DFT results

[r²SCAN+rVV10] a free-standing (112) film of 8 cation layers cut from tetragonal (P42/nmc) Hf0.5Zr0.5O2, indexed on a 3.6 × 3.6 × 5.2 Å cell, Hf and Zr in alternate planes, with 3 NH3 taken up on each face per 37 Å² cell (remark: the same calculation in HSE06 missed its lab check; it may have no barrier to the lower form; some molecules are loosely bound and turn easily; sensitive to the arrangement of H; only metastable; the k-mesh can miss a band edge): E_vac − E_VBM(bulk) averaged over both surfaces = 5.17 eV